| compound | symmetry | system | theory | remark | result | observed |
|---|---|---|---|---|---|---|
| TaGeC₂ | P6₃mc | - | DFT (r2SCAN) | without LO-TO splitting | highest zone-center phonon 641 cm⁻¹ | - |
| ordered Sn₀.₂₅Ge₀.₇₅ | P3̄m1 | +1.5% isotropic strain within the (0001) plane | PET-OMAD-S (machine-learned potential) | without LO-TO splitting | highest zone-center phonon 260 cm⁻¹ | - |
| ZnTe | - | - | DFT (PBE) | - | calculated band gap 1.07 eV | band gap = 2.28 eV (zincblende, 300 K) |
| Sr2AlTaO6 | P4/mmm | -0.75% biaxial strain in the (110) plane | DFT (r2SCAN) | - | strain normal to the (110) plane 0.456 % | - |